Computed values

Task: estimate the DFT (r2SCAN) result for a Sn$_\text{Bi}$ center in Cu$_{4}$BiP$_{10}$ in R3m, No. 160 (substituted fraction x = 1/4).
Answer: substitution energy -0.6 eV

Q: What does DFT (PBEsol) give for a Rh$_\text{Mo}$ center in wolframite-type nickel molybdate in P2/c, No. 13 (substituted fraction x = 1/8) (remark: not the ground state; doubtful: it includes the strain energy of another functional's geometry)?
A: The substitution energy is 5.6 eV.

Q: What does DFT (LDA) give for a RhAg$_{2}$Zn$_{5}$(1 0 0) slab in I4/mmm, No. 139 (film thickness 5.9 Å) (remark: doubtful: it includes the strain energy of another functional's geometry)?
A: The surface energy is 1.8 J/m2.

Q: What does DFT (r2SCAN) give for a V$_\text{N}^{×}$ center (site 4 of 7) in Y$_{2}$Sc$_{4}$InN$_{7}$ in Imm2, No. 44 (28-site supercell)?
A: The calculated widest gap near the Fermi level is 0.665 eV and the calculated gap between filled and empty levels is 0.000 eV.

Task: estimate the BEEF-vdW result for a φ-AgIn$_{2}$(1 0 0) slab in I4/mcm, No. 140 (film thickness 6.8 Å).
Answer: calculated band gap 0.0 eV
In experiments on bulk AgIn2 (C16, I4/mcm), the band gap is 0 eV (a metal, no gap).

Q: What does hybrid DFT (HSE06) give for a Pd$_\text{Nb}^{×}$ center in TiNbPdZn in P4mm, No. 99 (supercell size: 32 atoms, reference: pure elements) (remark: doubtful: it includes the strain energy of another functional's geometry)?
A: The formation energy is -0.6 eV.

Q: What does DFT (PBEsol) give for O substituting for F (site 1 of 3) in SnF3 in C2/c (1 in 36)?
A: The calculated widest gap near the Fermi level is 1.376 eV and the calculated gap between filled and empty levels is 0.213 eV.

Q: What does DFT (r2SCAN) give for a Cd$_\text{In}^{×}$ center (site 2 of 2) in CdIn$_{2}$SnO$_{6}$ in R3, No. 146 (30-site supercell)?
A: The mean outward shift of the defect site's first shell of neighbours is 0.080 Å and the largest shift of a host atom is 0.089 Å.

Task: estimate the SG4 result for a Bi$_\text{Sn}$ center in MgLaSn in P6$_{3}$/mmc, No. 194 (substituted fraction x = 1/12).
Answer: density of states within about 0.4 eV of the Fermi level 0.365 states/eV per atom

Q: What does WC give for Pb3Sn2S3TeSe in Cm (remark: doubtful: it includes the strain energy of another functional's geometry)?
A: The formation energy is -0.5 eV/atom.

Q: What does DFT (r2SCAN) give for GaAl$_{4}$As$_{2}$Sb$_{3}$ in R3m, No. 160?
A: The lattice constant a is 4.223 Å and the lattice constant c is 51.74 Å.

Q: What does LDA+U give for a dicopper trioxide(0 1 0) slab in Fdd2, No. 43 (film thickness 8.9 Å) (remark: doubtful: it includes the strain energy of another functional's geometry)?
A: The surface energy is 1.7 J/m2.

Task: estimate the hybrid DFT (HSE06) result for Pd$_{2}$AsSe in P2$_{1}$/c, No. 14.
Answer: density of states within about 0.4 eV of the Fermi level 0.363 states/eV per atom

Q: What does hybrid DFT (HSE06) give for GaAl$_{2}$N$_{3}$ in C2/m, No. 12?
A: The volume is 9 Å³/atom.

Q: What does PET-OMat-S (machine-learned potential) give for Mg$_{4}$HfZr$_{3}$Rh$_{4}$Ga$_{4}$ in P$\bar{4}$3m, No. 215?
A: The formation energy is -0.6 eV/atom.

Task: estimate the HSE06+D3(BJ) result for WMo3ReS10 (tungsten molybdenum rhenium sulfide) in Cm, no. 8.
Answer: calculated band gap 0.0 eV